Calculated properties

PBE0-D3(BJ)/SMD//B3LYP-D4 run on Si-Si scission by OH⁻(aq) (Si model cluster: Si(SiH3)3-SiH3), microsolvated by 3 extra waters, 1 mol/L etchant, associative route (remark: this method missed its lab check; no saddle was found, so a constrained structure stands in for it; in ωB97M-V/SMD it lies below a neighboring minimum, so is no barrier from that side) finished: Gibbs energy of the second transition state relative to the separated reactants (Si-Si breaks, 25 °C) = 48.5 kJ/mol
PBEsol run on amorphous InGaZnO4 surface carrying 6.9 × 10¹⁴ OH/cm², band of the O-H stretch of OH bonded to Ga and Ti (one mode per cell) at the reacting site after the step O-H* + TiCl4 → O-TiCl3* + HCl, cell area 1.2 nm² (remark: one small patch, and a learned potential made the glass; the product may have lower forms) finished: mean length of the stretching bonds = 0.979 Å
PBEsol run on clean germanium (100) surface with p(2×2) dimer buckling, band of the antisymmetric C-H stretch of CH3 bonded to Si (6 modes per cell) at the reacting site after the step SiMe3(NMe2) → SiMe3* + NMe2*, cell area 1.3 nm² (remark: not checked against measurements; the product may have lower forms; rough, from few k-points) finished: infrared intensity (per cell, summed over both in-plane directions) = 22 km/mol
r2SCAN run on Al3InP4 in P-43m, substitutional Nb on the Al site, chemically ordered alloy finished: distance from the Nb atom to its nearest neighbour, P (charge -1) = 2.49 Å, displacement of the Nb atom from the lattice site (charge -1) = 0.01 Å
r²SCAN+rVV10//rev-vdW-DF2 run on HCHO/Mo(110) with 2.3 EtCp nm⁻² preadsorbed, surface cell area 1.75 nm² (remark: the same calculation in rev-vdW-DF2 missed its lab check on clean surfaces) finished: adsorption energy (negative if bound) = -2.67 eV
r²SCAN on HSE06 geometries run on AlN, substitutional Ni on the Al site, defect charge -1, total spin 1, approximate point group Cs finished: net spin on all the Al atoms = 0.04 electrons, net spin on all the N atoms = 0.34 electrons, net spin on all the Ni atoms = 1.62 electrons
r²SCAN+rVV10 run on wurtzite GaN with Zn on 16.7% of the cation sites and Zr on 16.7% of the cation sites, (0001) film at +2% biaxial strain, one quasi-random Ga32Zn8Zr8N48 cell, uniform polarization reversal through the layered hexagonal structure (remark: not checked against measurements) finished: switching barrier = 278.5 meV per formula unit, energy of the reversed state relative to the start, with the dopants left in place = -3.3 meV per formula unit, spontaneous polarization (half the charge switched along c) = 111.6 μC/cm²
r2SCAN run on a-InGaZnO (In:Ga:Zn = 2:1:3), O atom (neighbours Zn at 1.99 Å (which has 4 O), In at 2.12 Å (4 O), In at 2.19 Å (6 O), In at 2.29 Å (5 O); 2.43 Å from the defect) at an O vacancy holding one H (charge +1; as H on metal; the missing O was bonded to 4 In; nearest metals In at 2.1 Å, In at 2.2 Å, In at 2.4 Å, In at 2.7 Å and Zn at 3.0 Å) (remark: such values missed their lab check; a learned potential made the glass; the sign means little, as η is near 1) finished: quadrupole coupling C_Q of ¹⁷O = -2.04 MHz, field-gradient asymmetry η = 0.98
r2SCAN run on amorphous oxide of In and Ga in the atomic ratio 1:2, O atom (bonded to 1 In and 2 Ga; 2.71 Å from the defect) at an O vacancy holding one H (charge +1; as H on metal; the missing O was bonded to 2 Ga; nearest metals Ga at 1.8 Å, Ga at 2.0 Å, Ga at 2.7 Å, In at 3.3 Å and In at 3.6 Å) (remark: not checked against measurements; a learned potential made the glass; without the cell's charged background, about 0.2 eV higher per unit of positive charge; with the core hole its sign may differ) finished: initial-state O 1s binding-energy shift (relative to its element's mean in the defect-free film) = 0.23 eV, initial-state O 1s binding-energy shift (relative to the same atom without the defect) = 0.17 eV
DD-r²SCAN + one-dimensional multiphonon theory with HSE06 coupling run on zinc-blende SiGe, Ge monovacancy complexed with a H interstitial defect, atomically ordered alloy, net magnetization 0 μB/cell (q = -1), 1 μB/cell (q = -2) (remark: the same atoms are lower as another defect; the spin is unsure; such values missed their lab check badly, and real capture can be far faster) finished: direct multiphonon capture cross-section at 300 K (electron capture at charge -1) = 2.8e-16 cm²
LAK on r²SCAN geometries run on a-InGaZnO (In:Ga:Zn = 5:1:6), Ga atom (bonded to 5 O; 3.68 Å from the defect) at an O vacancy holding one H (charge +1; as H on metal; the missing O was bonded to 2 In and 2 Zn; nearest metals Zn at 2.0 Å, In at 2.1 Å, In at 2.1 Å, Ga at 3.7 Å and Ga at 3.7 Å) (remark: such values missed their lab check; a learned potential made the glass; includes a lasting rearrangement of the glass) finished: quadrupole coupling C_Q of ⁷¹Ga = 10.7 MHz
HSE06 on r²SCAN geometries run on amorphous oxide of In and Zn in the atomic ratio 5:1, In atom (bonded to 5 O at 2.03 to 2.36 Å), defect-free, melt-quenched sample 5 (remark: such values missed their lab check, which had only other elements; a learned potential made the glass) finished: quadrupole coupling C_Q of ¹¹⁵In = -237 MHz
r²SCAN+rVV10//rev-vdW-DF2 run on reaction Rh(cod)(Cp)* → Rh(cyclo[CCH2CH2CHCHCH2CH2CH])(Cp)* + H* on Rh(211) precovered with 7.9 O per nm², 1.78 nm² cell, cod: 1,5-cyclooctadiene (remark: the same calculation in rev-vdW-DF2 missed its lab check on clean surfaces' barriers; the barrier may be too high, as the path starts above the reactants' lowest state; the layer rearranges into a higher form than its reference, and a lower one may exist; the slab's lower magnetic state isn't used) finished: energy of the transition state relative to the gas-phase reactant = -0.75 eV, energy of the transition state less that on the clean surface, both relative to the gas = 2.69 eV
HSE06 run on beta-Ga2O3 in C2/m, In on Ga's site next to a vacancy of O, charge +1, spin 1/2, on the Ga site with 4 O at a mean 1.84 Å and the O site with 3 Ga at a mean 1.91 Å, about Cs symmetry, nucleus: Ga with 5 O at 1.90 to 2.03 Å, 3.31 Å from the atom with the most spin, mean of 2 alike (remark: this charge is never the stable one) finished: quadrupole coupling eQVzz/h of ⁶⁹Ga = 24.1 MHz, field-gradient asymmetry η = 0.55, net spin on the atom (in its Voronoi cell) = 0.068 electrons, net s spin on the atom (in its PAW sphere) = 0.003 electrons, net p spin on the atom (in its PAW sphere) = 0.007 electrons, net d spin on the atom (in its PAW sphere) = 0.006 electrons
binary-encounter-Bethe (BEB) theory on G0W0 levels//ωB97X-D3(BJ) run on gaseous MoOCl(NEt2), name: chloro(diethylamido)oxomolybdenum (remark: not checked against measurements; a ground state's spin is unsure) finished: peak total electron-impact ionization cross section = 24.2 Å², electron energy at the peak of the ionization cross section = 75 eV
HSE06 ΔSCF on r²SCAN geometries run on amorphous Ga-Zn oxide (Ga:Zn = 1:2), Zn atom (neighbours O at 1.91, 1.97 and 2.03 Å; H at 1.66 Å; nearest metal Zn at 2.83 Å; 1.66 Å from the defect) at an O vacancy holding one H (charge +1; as H on metal; the missing O was bonded to 4 Zn; nearest metals Zn at 1.7 Å, Zn at 1.9 Å, Zn at 2.1 Å, Zn at 2.4 Å and Zn at 3.4 Å) (remark: not checked against measurements; a learned potential made the glass; without the cell's charged background, about 0.2 eV higher per unit of positive charge) finished: core-level Zn 2p binding-energy shift (relative to its element's mean in the defect-free film) = 0.55 eV